First-principles data

Calculations on Sn₂YN₃ (I4/mmm) with PBEsol yield a N(E) within ~0.2 eV of EF of 0.292 states/eV per atom.
With r2SCAN+rVV10, we obtain for MoTiSe4 (C2/m) (on the lattice of HfTiSe4) a N(E) within ~0.2 eV of EF of 0.346 states/eV per atom, a spin polarisation in the vicinity of the Fermi level of 89.74 % and a largest atomic spin magnetic moment of 1.828 μB.
In experiments on MnCo2Si (Fm-3m), the ordered moment is 3.57 μB (Heusler, for Mn). Calculations on Heusler MnCo2Si (Fm-3m) with HSE06 yield a N(E) within ~0.2 eV of EF of 0.203 states/eV per atom, a spin polarisation in the vicinity of the Fermi level of 66.61 % and a largest atomic spin magnetic moment of 3.433 μB.
With HSE06, we obtain for ordered BaZn₀.₅Cd₀.₅ (Imm2) (remark: doubtful) a N(E) within ~0.2 eV of EF of 0.789 states/eV per atom.
Calculations on SnHfS₂Te₂ (P3̄m1) with LDA yield a N(E) within ~0.2 eV of EF of 0.209 states/eV per atom.
With r2SCAN+D3(BJ), we obtain for TaSe₂ (R3̄m) (+0.8% biaxial strain in the (0001) plane) a N(E) within ~0.2 eV of EF of 0.561 states/eV per atom, a Fermi-surface average of vF of 4.842 10⁵ m/s, an E_strain of 1.411 meV/atom and an average of the two in-plane principal stresses (tension taken as positive) of 1.242 GPa.
With r²SCAN, we obtain for Ti₂PdTe₄ (C2/m) a N(E) within ~0.2 eV of EF of 0.514 states/eV per atom.
With r²SCAN, we obtain for SnTa₃Si (Cmmm) (remark: doubtful) a N(E) within ~0.2 eV of EF of 0.509 states/eV per atom.
With vdW-DF3-opt2, we obtain for RhSc₂Mg (P4/mmm) (remark: doubtful) a N(E) within ~0.2 eV of EF of 0.832 states/eV per atom and a Fermi-surface average of vF of 2.740 10⁵ m/s.
Calculations on MnNb₂Zr (P4/mmm) (+1.5% uniaxial strain along [110]) with revTPSS yield a N(E) within ~0.2 eV of EF of 0.960 states/eV per atom and a Fermi-surface average of vF of 3.538 10⁵ m/s.
Calculations on Ga₂Mn₂Y₂B (C2/m) (+1% biaxial strain in the (100) plane, other dimensions held) with HSE06 yield a N(E) within ~0.2 eV of EF of 0.366 states/eV per atom, an E_strain of 2.604 meV/atom and an average of the two in-plane principal stresses (tension taken as positive) of 2.414 GPa.
Calculations on ScSrS₂ (R3̄m) (on the lattice of CaScS2) with HSE12s yield a N(E) within ~0.2 eV of EF of 0.323 states/eV per atom, a Fermi-surface average of vF of 6.643 10⁵ m/s, a G_Hill of 62.82 GPa, an aggregate Young's modulus Y (VRH) of 158.5 GPa, an elastic stiffness coefficient c11 of 183.5 GPa and an elastic stiffness coefficient c12 of 56.75 GPa.